First-principles data

| crystal | space group | case | functional | remark | result |
|---|---|---|---|---|---|
| the gas-phase ion-pair formation e⁻ + EtCHO → CH2CH2CHO⁺ (much stretched) + H⁻ + e⁻ | - | parent molecule: propanal | CCSD(T)//ωB97X-D3(BJ) | not checked against measurements; DFT may falsely share the charge between the ion's pieces | thermodynamic threshold energy at 0 K 11.71 eV |
| otherwise hydrogen-covered silicon (001)-(2×1) surface | - | reaction SiHCl* → Si* + HCl(g) (elimination from an adsorbed fragment; the group's Cl leaves with one of its own H atoms) bridging the two atoms of one dimer (Si and Si), 2.36 nm² surface cell | transition-state theory on rev-vdW-DF2//r2SCAN+rVV10 | not checked against measurements | log10(k/s⁻¹) at 400 °C -3.4; log10(k/s⁻¹) at 600 °C 0.6; log10(k/s⁻¹) at 800 °C 3.1; log10(k/s⁻¹) at 1000 °C 4.8 |
| Cu | Fm-3m | jump of one solute Si atom into a neighboring Cu vacancy, 2.53 Å jump with fractional vector 0, 0.5, 0.5 | RPBE + a wind-force scattering model | the same calculation in r2SCAN missed its lab check | K (= Z*w·ρ, j ∥ jump direction, negative along the electron flow) -346 micro-ohm cm |
| MgO | No. 225 | C(O), neutral defect with 2 unpaired electrons, concentration 1 × 10²⁰ cm⁻³ | PBEsol (partly with r2SCAN force constants) + T-matrix and Boltzmann transport | the same calculation in r2SCAN missed its lab check; leaves out scattering by the defect's spin or reorientation; the change in the bonds probably reaches beyond the atoms calculated | lattice contribution to thermal conductivity at 300 K including boundary scattering with Lb = 20 nm 17.5 W/mK; lattice contribution to thermal conductivity at 300 K including boundary scattering with Lb = 100 nm 27.4 W/mK; lattice contribution to thermal conductivity at 300 K including boundary scattering with Lb = 1000 nm 36.3 W/mK |